DFT results

Calculations on CTe2 (Cmce) with r2SCAN+D3(BJ) (remark: without LO-TO splitting) yield an ω_max(Γ) of 1101 1/cm. With MACE-MPA-0 (machine-learned potential), we obtain for MnPd2PtNi4 (P4/mmm, #123) (remark: without LO-TO splitting) an ω_max(Γ) of 222 1/cm. With SevenNet-l3i5 (machine-learned potential), we obtain for Pt2NiSn (P4/mmm, #123) (remark: without LO-TO splitting) an ω_max(Γ) of 187 1/cm. With MACE-MPA-0 (machine-learned potential), we obtain for Mn2Fe5Pt (Imm2) (remark: not the ground state; without LO-TO splitting) an ω_max(Γ) of 262 1/cm. Calculations on PdHg2Zn2 (R-3m, #166) with PET-OMat-S (machine-learned potential) (remark: without LO-TO splitting) yield an ω_max(Γ) of 134 1/cm. With PBEsol, we obtain for Mo6Al7 (R-3m) (remark: without LO-TO splitting) an ω_max(Γ) of 580 1/cm. With PBEsol, we obtain for BaCuPTe4 (I-4, #82) (remark: without LO-TO splitting) an ω_max(Γ) of 323 1/cm. With PBEsol, we obtain for CeFe2Al3 (P6/mmm, #191) (remark: not the ground state; without LO-TO splitting) an ω_max(Γ) of 478 1/cm. With PET-OMat-S (machine-learned potential), we obtain for MgCd3Zn2Se6 (Cm, #8) (remark: without LO-TO splitting) an ω_max(Γ) of 274 1/cm. With N12, we obtain for BaHSeBr (P6_3mc, #186) (remark: without LO-TO splitting) an ω_max(Γ) of 2361 1/cm. With PET-OMat-S (machine-learned potential), we obtain for SrSi6 (P4/mmm, #123) (remark: doubtful: it relaxed to a cell whose proportions differ from the given one's by over 8%; without LO-TO splitting) an ω_max(Γ) of 360 1/cm. With EAM (force field), we obtain for Au3Cu7 (C2/m, #12) (remark: without LO-TO splitting) an ω_max(Γ) of 217 1/cm.